{"formula": "Ga₄InP₅", "sg": "R3m", "case": "-1% uniaxial strain along [0001]", "xc": "MS2", "calculated band gap [eV]": 1.51}
{"formula": "MoRh", "sg": "P2/m", "case": "on the lattice of NbRh", "xc": "PET-OMat-S (machine-learned potential)", "lowest optical-branch frequency at the BZ center (negative for an imaginary mode) [cm-1]": 90.02}
{"formula": "Ta3Hg", "sg": "Pm-3n", "xc": "GGA-PBEsol", "average volume per atom [A^3/atom]": 17.9}
{"formula": "AuBaSbSr", "sg": "F4̄3m", "xc": "LDA", "calculated band gap [eV]": 0.47}
{"formula": "MgZnSn2As4", "sg": "I-4", "case": "+1% biaxial strain in the (100) plane", "xc": "mTASK", "calculated direct gap E_g,dir [eV]": 1.166}
{"formula": "SrAg6F8", "sg": "R-3", "xc": "GGA-PBEsol", "remark": "doubtful: it relaxed to a cell whose proportions differ from the given one's by over 8%", "lowest optical-branch frequency at the BZ center (negative for an imaginary mode) [cm-1]": 38.60, "average high-frequency dielectric constant": 4.170, "isotropically averaged refractive index n(λ → ∞)": 2.042}
{"formula": "F₆RaSn", "sg": "R3̄", "case": "at 12 GPa", "xc": "HSE06", "calculated band gap [eV]": 7.86}
{"formula": "Au2AgIn2Sn", "sg": "P-4m2", "xc": "r²SCAN", "average volume per atom [A^3/atom]": 23.1}